Hg2BaP2 [No. 164] by PET-OMat-S (machine-learned potential) -> bulk modulus 46 GPa
ordered Hg0.5Mg0.5Te [No. 160] by GGA-PBEsol -> bulk modulus 39 GPa